Simulation summary

Formula	Space group	Theory	Result
CeZnSn	#187	r2SCAN	crystal density 7.00 g cm⁻³; decomposition energy (negative if stable) 26 meV per atom; cohesive energy of the solid 3.55 eV/atom; total density of states (TDOS) at E_F 0.42 per eV per atom
YbWO4	I41/amd	PBE	crystal density 7.63 g cm⁻³; decomposition energy (negative if stable) 24 meV per atom; cohesive energy of the solid 6.36 eV/atom
TaMoS	P4/nmm	r2SCAN+rVV10	crystal density 10.36 g cm⁻³; cohesive energy of the solid 6.38 eV/atom; total density of states (TDOS) at E_F 0.713 per eV per atom
TlTbF6	#38	r2SCAN+rVV10	crystal density 8.37 g cm⁻³; decomposition energy (negative if stable) 29 meV per atom
LiMnF3	#161	PBE	crystal density 3.42 g cm⁻³; decomposition energy (negative if stable) 14 meV per atom; cohesive energy of the solid 4.36 eV/atom
IrAu4Zn5	#10	r2SCAN	crystal density 14.23 g cm⁻³; decomposition energy (negative if stable) 4 meV per atom; cohesive energy of the solid 3.04 eV/atom; total density of states (TDOS) at E_F 0.24 per eV per atom
Cs3Zn8Sb4As4	P4/mmm	r2SCAN+rVV10	crystal density 5.27 g cm⁻³; decomposition energy (negative if stable) 40 meV per atom; cohesive energy of the solid 2.39 eV/atom; total density of states (TDOS) at E_F 0.18 per eV per atom
Hf2GeO6	#15	r2SCAN	crystal density 9.12 g cm⁻³; decomposition energy (negative if stable) 11 meV per atom; cohesive energy of the solid 6.88 eV/atom
ThUO2N2	#166	r2SCAN	crystal density 10.77 g cm⁻³; decomposition energy (negative if stable) 112 meV per atom; cohesive energy of the solid 7.21 eV/atom
CsYF3	#221	r2SCAN	crystal density 4.72 g cm⁻³; decomposition energy (negative if stable) 349 meV per atom; cohesive energy of the solid 4.74 eV/atom; total density of states (TDOS) at E_F 0.55 per eV per atom
CoNi5Ir	#1	r2SCAN	crystal density 11.53 g cm⁻³; decomposition energy (negative if stable) 10 meV per atom; cohesive energy of the solid 5.02 eV/atom; total density of states (TDOS) at E_F 0.93 per eV per atom
Al3AsO6	#11	r2SCAN+rVV10	crystal density 3.99 g cm⁻³; decomposition energy (negative if stable) 69 meV per atom; cohesive energy of the solid 5.93 eV/atom